First-principles data

With r²SCAN+rVV10, we obtain for Br3CaPZn2 in #6 an E_f of -1.24 eV/atom.
With r²SCAN+rVV10, we obtain for AuMoSe4 in #10 an E_f of -0.21 eV/atom.
Calculations on B6Ni5Pd in #8 with PET-OMat-S (machine-learned potential) yield an E_f of -0.05 eV/atom.
With SevenNet-0 (machine-learned potential), we obtain for CGeTi2 in #166 an E_f of -0.88 eV/atom.
Calculations on BaHfP2O8 in C2/m with DFT-r2SCAN yield an E_f of -3.10 eV/atom.
Calculations on Li5AgSb2O8 in P-4 with DFT-r2SCAN yield an E_f of -1.61 eV/atom.
With DFT-HSE06, we obtain for AgSn3Sr2 in #8 an E_f of -0.50 eV/atom.
With DFT-HSE06, we obtain for OSnTi in #156 (remark: doubtful: it includes the strain energy of another functional's geometry) an E_f of -1.49 eV/atom.